Simulation summary

ordered Mo₀.₂₅W₀.₇₅S₀.₇₅Se₁.₂₅ (P3m1) by HSE06+D3(BJ) (remark: doubtful) → computed energy band gap 0.51 eV